Simulation summary

* Y2Pt3Si5 (Ibam): r²SCAN worst-axis ρ_0λ 53.4 ×10⁻¹⁶ Ω m²
* Zr4CuGe (I422): r²SCAN worst-axis ρ_0λ 17.3 ×10⁻¹⁶ Ω m²
* TaS2 (C2/m): r²SCAN+rVV10 worst-axis ρ_0λ 132 ×10⁻¹⁶ Ω m²
* LaYPt10 (Pmmm): r²SCAN worst-axis ρ_0λ 14.7 ×10⁻¹⁶ Ω m²
* La10Ga3Sb3 (P-62m): r²SCAN worst-axis ρ_0λ 69.8 ×10⁻¹⁶ Ω m², transport spin polarisation 34 %
* Hf3Ni2Cu (Cmmm): r²SCAN worst-axis ρ_0λ 10.4 ×10⁻¹⁶ Ω m²
* La2Zn3Sn6 (Cmcm): r²SCAN worst-axis ρ_0λ 109 ×10⁻¹⁶ Ω m²
* Mn2Pd9Al (P4/mmm): r²SCAN worst-axis ρ_0λ 22.5 ×10⁻¹⁶ Ω m²